crystal & case & method & remark & result \\
\hline
Si-H oxidation in Si(SiH3)F2-H by H2O2 with HCl in water (Si cluster model) & 3 further explicit waters, etchant at 1 mol/L, its parts already together, multistep oxidation & ωB97M-V/C-PCM//B3LYP-D4 & this method missed its lab check; in ωB97M-V/SMD it lies below a neighboring minimum, so is no barrier from that side & Gibbs free energy difference ΔG at 25 °C of transition state 1 (Si-O formation accompanied by H transfer) with respect to the sum of the isolated reactants 57.6 kJ/mol \\
the aqueous cleavage of the B-O bond of B(OH)F-OSi(OH)3 (a cluster model of borosilicate glass) by H2PO4⁻ & 3 further explicit waters, etchant at 1 mol/L, associative path & ωB97M-V/C-PCM//B3LYP-D4 & this method missed its lab check; no saddle was found, so a constrained structure stands in for it & ΔG_TS1 relative to the sum of the isolated reactants (B–O bond making, T = 25 °C) 5.5 kJ/mol \\
HF2⁻ attack on SiH(OSiH3)2–OSiH3 (molecular model of HSQ) in water with cleavage of the Si–O bond & 3 further explicit waters, etchant at 1 mol/L, associative path & PBE0-D3(BJ)/SMD//B3LYP-D4 & this method missed its lab check; no saddle was found, so a constrained structure stands in for it & ΔG_TS1 relative to the sum of the isolated reactants (Si–F bond making, T = 25 °C) 51.1 kJ/mol \\
the aqueous cleavage of the Ti-N bond of Ti(OH)3-NH2 (a cluster model of the oxidised surface of a nitride of Ti) by HO2⁻ (keeping its O-O bond) & 3 further explicit waters, etchant at 1 mol/L, a path on which the metal first binds the new group & ωB97M-V/C-PCM//B3LYP-D4 & this method missed its lab check; includes the metal's uptake of water; the metal may hold too few waters & ΔG(separated reactants → TS1) for Ti-O formation with 2 H transfers at 25 °C -25.1 kJ/mol; Gibbs energy at 25 °C of the second transition state, where the titanium–nitrogen bond breaks, referenced to infinitely separated reactants -50.0 kJ/mol; Gibbs free energy of the product complex relative to the separated reactants at 25 °C -91.2 kJ/mol \\
germanium-silicon bond oxidation by an aqueous etchant of H2O2 plus HF in the GeH3-SiH3 cluster used to model SiGe & 3 further explicit waters, etchant at 1 mol/L, its parts already together, multistep oxidation & PBE0-D3(BJ)/SMD//B3LYP-D4 & this method missed its lab check; no saddle was found, so a constrained structure stands in for it; in ωB97M-V/SMD it lies below a neighboring minimum, so is no barrier from that side & ΔG_TS1 relative to the sum of the isolated reactants (Si–O bond making, T = 25 °C) 102.7 kJ/mol \\
SiCN etching in water (cluster Si(CH3)(NH2)2-NHSiH3, Si-N bond broken by 2 HF) & 3 further explicit waters, etchant at 1 mol/L, its parts already together, associative path & LC-ωPBE-D3(BJ)/SMD//B3LYP-D4 & this method missed its lab check; in ωB97M-V/SMD it lies below a neighboring minimum, so is no barrier from that side & ΔG_TS1 relative to the sum of the isolated reactants (Si–F bond making, T = 25 °C) -3.8 kJ/mol; ΔG(TS2, 2 H transfers) vs. separated reactants at 25 °C -40.8 kJ/mol \\
the aqueous cleavage of the Ge-O bond of GeF3-OSi(OH)3 (a cluster model of a silicate of Ge) by F⁻ & 3 further explicit waters, etchant at 1 mol/L, associative path & ωB97M-V/C-PCM//B3LYP-D4 & this method missed its lab check; no saddle was found, so a constrained structure stands in for it; in ωB97M-V/SMD it lies below a neighboring minimum, so is no barrier from that side & ΔG_TS1 relative to the sum of the isolated reactants (Ge–F bond making, T = 25 °C) 3.8 kJ/mol \\
aqueous-phase reaction of H2O with Si(OH)3-SiH(SiH3)2 (Si cluster model) that breaks the Si-Si bond & 3 further explicit waters, in pure water, associative path & LC-ωPBE-D3(BJ)/SMD//B3LYP-D4 & this method missed its lab check; in ωB97M-V/SMD it lies below a neighboring minimum, so is no barrier from that side & ΔG_TS1 relative to the sum of the isolated reactants (Si–O bond making, T = 25 °C) 56.4 kJ/mol; ΔG‡ for H transfer via TS3 measured from the separated reactants at 25 °C 56.4 kJ/mol \\
the aqueous cleavage of the Si-N bond of SiF3-N(SiH3)2 (a cluster model of silicon nitride) by OH⁻ & 4 further explicit waters, etchant at 1 mol/L, associative path & ωB97M-V/SMD//B3LYP-D4 & this method missed its lab check; no saddle was found, so a constrained structure stands in for it; in ωB97M-V/SMD it lies below a neighboring minimum, so is no barrier from that side & ΔG_TS1 relative to the sum of the isolated reactants (Si–O bond making, T = 25 °C) 30.9 kJ/mol \\
reaction of the F⁻ ion with SiH(SiH3)2-H (a cluster model of Si) in water that breaks the Si-H bond & no further explicit waters, etchant at 1 mol/L, associative path & r2SCAN-D4/SMD//B3LYP-D4 & this method missed its lab check; no saddle was found, so a constrained structure stands in for it; with so few waters the separated reactants lie too high, so the etchant seems too reactive & ΔG_TS1 relative to the sum of the isolated reactants (Si–F bond making, T = 25 °C) -2.4 kJ/mol \\
SiF3-H Si-H oxidation by H2O2 with NH3, aqueous & 3 further explicit waters, etchant at 1 mol/L, its parts already together, multistep oxidation & LC-ωPBE-D3(BJ)/SMD//B3LYP-D4 & this method missed its lab check; no saddle was found, so a constrained structure stands in for it & Gibbs free energy difference ΔG at 25 °C of transition state 1 (Si-O formation accompanied by H transfer) with respect to the sum of the isolated reactants 34.9 kJ/mol \\
cleavage of the Si-C bond of SiF3-C2H5 by water in aqueous solution, with SiF3-C2H5 as a cluster model of a low-k film as made or after a plasma & 3 further explicit waters, in pure water, associative path & PBE0-D3(BJ)/SMD//B3LYP-D4 & this method missed its lab check; in ωB97M-V/SMD it lies below a neighboring minimum, so is no barrier from that side & ΔG_TS1 relative to the sum of the isolated reactants (Si–O bond making, T = 25 °C) 37.3 kJ/mol \\
H2O2-induced Si–C bond oxidation in aqueous medium for a cluster mimicking low-k SiOC:H (Si(OH)2F-CH3) & 3 further explicit waters, etchant at 1 mol/L, multistep oxidation & PBE0-D3(BJ)/SMD//B3LYP-D4 & this method missed its lab check; in ωB97M-V/SMD it lies below a neighboring minimum, so is no barrier from that side & Gibbs free energy difference ΔG at 25 °C of transition state 1 (Si-O formation accompanied by H transfer) with respect to the sum of the isolated reactants 60.1 kJ/mol \\
the aqueous cleavage of the Si-Ge bond of SiH2(OH)-Ge(SiH3)3 (a cluster model of SiGe) by HF2⁻ & 3 further explicit waters, etchant at 1 mol/L, associative path & LC-ωPBE-D3(BJ)/SMD//B3LYP-D4 & this method missed its lab check; no saddle was found, so a constrained structure stands in for it & ΔG_TS1 relative to the sum of the isolated reactants (Si–F bond making, T = 25 °C) 43.1 kJ/mol \\
Sc–N bond cleavage in Sc(OH)2(H2O)-NHSc(OH)2(H2O) (a cluster model of ScN) by HCl in aqueous solution & 3 further explicit waters, etchant at 1 mol/L, its parts already together, a path on which the metal first binds the new group & LC-ωPBE-D3(BJ)/SMD//B3LYP-D4 & this method missed its lab check; includes the metal's uptake of water; the metal may hold too few waters; forms with a further bridge, which can be much lower, were left out & ΔG_TS1 relative to the sum of the isolated reactants (Sc–Cl bond making, T = 25 °C) -82.4 kJ/mol; Gibbs free energy of the product complex relative to the separated reactants at 25 °C -178.9 kJ/mol \\
H2PO4⁻-mediated Ga–N bond scission in the GaN model cluster Ga(OH)2(H2O)-NHGa(OH)2(H2O) in water & 3 further explicit waters, etchant at 1 mol/L, a path on which the metal first binds the new group & r2SCAN-D4/SMD//B3LYP-D4 & this method missed its lab check; includes the metal's uptake of water; the metal may hold too few waters; forms with a further bridge, which can be much lower, were left out & ΔG_TS1 relative to the sum of the isolated reactants (Ga–O bond making, T = 25 °C) -15.4 kJ/mol \\
the aqueous cleavage of the Si-Br bond of Si(SiH3)3-Br (a cluster model of silicon after a halogen's etch) by water (helped by H3PO4) & 3 further explicit waters, etchant at 1 mol/L, associative path & LC-ωPBE-D3(BJ)/SMD//B3LYP-D4 & this method missed its lab check; no saddle was found, so a constrained structure stands in for it & ΔG_TS1 relative to the sum of the isolated reactants (Si–O bond making, T = 25 °C) 34.5 kJ/mol \\
aqueous Si–H oxidation of SiF3-H with ClO⁻ as the oxidizing agent & 3 further explicit waters, etchant at 1 mol/L, multistep oxidation & DLPNO-CCSD(T)/CBS//B3LYP-D4 plus ωB97M-V/SMD solvation & this method missed its lab check; no saddle was found, so a constrained structure stands in for it & ΔG_TS1 relative to the sum of the isolated reactants (Si–O bond making, T = 25 °C) 30.9 kJ/mol \\
H3PO4-induced splitting of the Si–N bond in a water-solvated silicon nitride cluster (Si(NH2)2(OH)-NHSiH3) & 4 further explicit waters, etchant at 1 mol/L, associative path & ωB97M-V/SMD//B3LYP-D4 & this method missed its lab check; the vibrations don't confirm a saddle & ΔG_TS1 relative to the sum of the isolated reactants (Si–O bond making, T = 25 °C) -0.4 kJ/mol \\
HF2⁻-mediated In–O bond scission in the In2O3 model cluster In(OH)F(H2O)-OIn(OH)2(H2O) in water & 3 further explicit waters, etchant at 1 mol/L, a path on which the metal first binds the new group & PBE0-D3(BJ)/SMD//B3LYP-D4 & this method missed its lab check; includes the metal's uptake of water; the metal may hold too few waters; forms with a further bridge, which can be much lower, were left out & ΔG_TS1 relative to the sum of the isolated reactants (In–F bond making, T = 25 °C) -25.4 kJ/mol; ΔG of the first intermediate (bond unbroken, new non-aqua ligand on the metal) vs. separated reactants at 25 °C -70.6 kJ/mol; Gibbs energy at 25 °C of the second transition state, where the indium–fluorine bond forms, referenced to infinitely separated reactants -25.7 kJ/mol; second-intermediate free energy referenced to the free reactants (bond not yet broken, entering group other than water bonded to the metal, 25 °C) -65.9 kJ/mol; Gibbs free energy of TS3 (In-O bond cleavage) relative to the separated reactants at 25 °C -28.6 kJ/mol \\
aqueous-phase Ga–O bond scission via O-attack of NH2OH on the Ga2O3 model cluster Ga(OH)2(H2O)-OGa(OH)2(H2O) & 3 further explicit waters, etchant at 1 mol/L, a path on which the metal first binds the new group & ωB97M-V/SMD//B3LYP-D4 & this method missed its lab check; includes the metal's uptake of water; the metal may hold too few waters; forms with a further bridge, which can be much lower, were left out & Gibbs free energy difference ΔG at 25 °C of transition state 1 (Ga-O formation accompanied by H transfer) with respect to the sum of the isolated reactants 10.1 kJ/mol; intermediate free energy referenced to the free reactants (bond not yet broken, entering group other than water bonded to the metal, 25 °C) -15.3 kJ/mol; Gibbs energy at 25 °C of the second transition state, where the gallium–oxygen bond breaks, referenced to infinitely separated reactants 14.6 kJ/mol \\
aqueous cleavage of the Si-Si bond of Si(OSiH3)2(SiH3)-SiH3 (a cluster model of silicon under its native oxide) by F⁻ & 3 further explicit waters, etchant at 1 mol/L, associative path & ωB97M-V/SMD//B3LYP-D4 & this method missed its lab check; no saddle was found, so a constrained structure stands in for it; in ωB97M-V/SMD it lies below a neighboring minimum, so is no barrier from that side & ΔG_TS1 relative to the sum of the isolated reactants (Si–F bond making, T = 25 °C) 19.4 kJ/mol \\
Ge–O bond scission in GeH(SiH3)2-OH, a molecular model of SiGe, via acidic hydrolysis with H3O⁺ in water & 3 further explicit waters, etchant at 1 mol/L, associative path & PBE0-D3(BJ)/SMD//B3LYP-D4 & this method missed its lab check; in ωB97M-V/SMD it lies below a neighboring minimum, so is no barrier from that side & Gibbs free energy difference ΔG at 25 °C of transition state 1 (Ge-O formation accompanied by H transfer) with respect to the sum of the isolated reactants 22.2 kJ/mol \\
Si–Si bond cleavage in the silicon cluster model SiF3-SiF3 by HF2⁻ in aqueous solution & 3 further explicit waters, etchant at 1 mol/L, associative path & r2SCAN-D4/SMD//B3LYP-D4 & this method missed its lab check; no saddle was found, so a constrained structure stands in for it & ΔG_TS1 relative to the sum of the isolated reactants (Si–F bond making, T = 25 °C) -19.0 kJ/mol \\
cleavage of the Si–Br bond in Si(SiH3)3–Br (a cluster model of halogen-etched silicon) by HF in aqueous solution & 6 further explicit waters, etchant at 1 mol/L, associative path & LC-ωPBE-D3(BJ)/SMD//B3LYP-D4 & this method missed its lab check; no saddle was found, so a constrained structure stands in for it & ΔG_TS1 relative to the sum of the isolated reactants (Si–F bond making, T = 25 °C) 34.8 kJ/mol \\
aqueous-phase hydrolysis of the Si–O linkage in Si(CH3)2(OH)-OSi(OH)3, a cluster mimicking a low-dielectric-constant organosilicate, with the assistance of NH3 & 3 further explicit waters, etchant at 1 mol/L, associative path & r2SCAN-D4/SMD//B3LYP-D4 & this method missed its lab check; in ωB97M-V/SMD it lies below a neighboring minimum, so is no barrier from that side & Gibbs free energy difference ΔG at 25 °C of transition state 1 (Si-O formation accompanied by H transfer) with respect to the sum of the isolated reactants 52.9 kJ/mol \\
V–O bond cleavage in VO(OH)2-OVO(OH)2 (a cluster model of V2O5) by HCl in aqueous solution & 3 further explicit waters, etchant at 1 mol/L, its parts already together, a path on which the metal first binds the new group & LC-ωPBE-D3(BJ)/SMD//B3LYP-D4 & this method missed its lab check; includes the metal's uptake of water; the metal may hold too few waters; forms with a further bridge, which can be much lower, were left out & ΔG_TS1 relative to the sum of the isolated reactants (V–Cl bond making, T = 25 °C) 50.3 kJ/mol; ΔG of the first intermediate (bond unbroken, new non-aqua ligand on the metal) vs. separated reactants at 25 °C 7.9 kJ/mol; Gibbs free energy of the second transition state (H transfer) relative to the separated reactants at 25 °C 27.5 kJ/mol; second-intermediate free energy referenced to the free reactants (bond not yet broken, entering group other than water bonded to the metal, 25 °C) 19.6 kJ/mol; Gibbs free energy of TS3 (V-O bond cleavage) relative to the separated reactants at 25 °C 44.0 kJ/mol \\
cleavage of the Ge-H bond of GeH2(GeH3)-H (a cluster model of germanium) by OH⁻ with N(CH3)4⁺ in aqueous solution & 3 further explicit waters, etchant at 1 mol/L, its parts already together, direct path with no adduct & LC-ωPBE-D3(BJ)/SMD//B3LYP-D4 & this method missed its lab check; no saddle was found, so a constrained structure stands in for it & Gibbs free energy of the first transition state (Ge-O bond formation and Ge-H bond cleavage) relative to the separated reactants at 25 °C 114.3 kJ/mol \\
Si–O bond cleavage in SiF3-OSiH3 (a cluster model of SiO2) by H2SO4 in aqueous solution & 3 further explicit waters, etchant at 1 mol/L, its parts already together, associative path & LC-ωPBE-D3(BJ)/SMD//B3LYP-D4 & this method missed its lab check & ΔG_TS1 relative to the sum of the isolated reactants (Si–O bond making, T = 25 °C) 41.6 kJ/mol; G_rel of the 1st intermediate (adduct, T = 25 °C, referenced to separated reactants) 37.0 kJ/mol \\
cleavage of the Si–H bond in the silicon cluster model SiH(SiH3)(OH)–H by HF in aqueous solution & 3 further explicit waters, etchant at 1 mol/L, associative path & LC-ωPBE-D3(BJ)/SMD//B3LYP-D4 & this method missed its lab check; in ωB97M-V/SMD it lies below a neighboring minimum, so is no barrier from that side & ΔG(separated reactants → TS1) for Si-F formation with 2 H transfers at 25 °C 54.1 kJ/mol \\
the aqueous cleavage of the Ta-O bond of TaO(OH)2-OTaO(OH)2 (a cluster model of Ta2O5) by HF & 2 further explicit waters, etchant at 1 mol/L, a path on which the metal first binds the new group & PBE0-D3(BJ)/SMD//B3LYP-D4 & this method missed its lab check; in ωB97M-V/SMD it lies below a neighboring minimum, so is no barrier from that side; includes the metal's uptake of water; the metal may hold too few waters; forms with a further bridge, which can be much lower, were left out & Gibbs free energy difference ΔG at 25 °C of transition state 1 (Ta-F formation accompanied by H transfer) with respect to the sum of the isolated reactants -25.4 kJ/mol \\
aqueous-phase Si–Ge bond scission by HF + H3O⁺ in the SiGe model cluster SiH2(GeH3)-GeH3 & 3 further explicit waters, etchant at 1 mol/L, its parts already together, associative path & LC-ωPBE-D3(BJ)/SMD//B3LYP-D4 & this method missed its lab check; no saddle was found, so a constrained structure stands in for it & Gibbs free energy difference ΔG at 25 °C of transition state 1 (Si-F formation accompanied by H transfer) with respect to the sum of the isolated reactants 119.5 kJ/mol \\